Calculated properties

According to r2SCAN, an O atom (bonded to 2 In and 2 Zn; 3.91 Å from the defect) at interstitial H (charge -1; as a hydroxyl; nearest metals Zn at 2.4 Å, Zn at 2.5 Å, Zn at 2.6 Å, Zn at 2.6 Å and Zn at 2.7 Å) in amorphous In-Zn oxide (In:Zn = 1:3) (remark: not checked against measurements; a learned potential made the glass; it may ionize in a larger cell; metals trap two of the electrons, and in HSE06 such forms are almost never as stable as charge +1; without the cell's charged background, about 0.2 eV higher per unit of positive charge; with the core hole its sign may differ) has an initial-state O 1s core-level shift (CLS) from the mean O binding energy in the defect-free film of 0.12 eV and an initial-state ΔBE(O 1s) vs. the same atom without the defect of 0.13 eV.
At the HSE06 level, the N-for-O substitution in amorphous In-Zn oxide with 2 In to every 1 Zn (at an O site originally bonded to In at 2.09 Å, In at 2.09 Å, In at 2.12 Å) (remark: a learned potential made the glass; not checked against measurements, and a related check on crystals missed; a single hole may be bound too weakly; one site in one model; includes a lasting rearrangement of the glass) shows a (0/-) level's depth below the conduction band minimum of 0.06 eV and an acceptor ionization energy (0/-) of 1.78 eV.